Computed values

Bi2ZnCaK2 (Ibam); r2SCAN+rVV10; field gradient Vzz (Bi): -42.4 ×10²¹ V/m²; field gradient's asymmetry (Bi): 0.40; quadrupole coupling size (Bi): 433 MHz; highest NQR line (Bi): 71.1 MHz
Cu3Sr2O4Cl2 (I4/mmm); r²SCAN; electron mass (in the ab plane): 0.71 m_e
NH4ScAs2O7 (P21/c); r2SCAN shifted to the HSE06 gap; refractive index at 589 nm (at 12° from a): 1.67; refractive index at 589 nm (along b): 1.68; refractive index at 589 nm (at 30° from c): 1.70
Ru2GeAs (Pmc21); r²SCAN; volume: 14.8 Å³ per atom
MoGd3O7 (P212121); r2SCAN+U; bulk over shear modulus: 1.82; longitudinal sound speed: 5.34 km/s; transverse sound speed: 3.01 km/s; mean sound speed: 3.34 km/s; Debye temperature: 419 K; minimum lattice thermal conductivity: 1.1 W/(m K)
PtRh2Y3 (P4/mmm); r²SCAN; bulk modulus: 118 GPa
Sn2Ba3S7 (P21/c); r2SCAN+rVV10 shifted to the HSE06 gap; refractive index at long wavelengths: 2.24; electronic permittivity: 5.03; refractive index at 589 nm: 2.35; birefringence at long wavelengths: 0.043; birefringence at 589 nm: 0.048; Abbe number: 15
zinc-blende ZnS (F-43m); r²SCAN; bulk modulus: 78 GPa [measured: bulk modulus = 77.1 GPa (sphalerite, 298 K, adiabatic, from single-crystal constants)]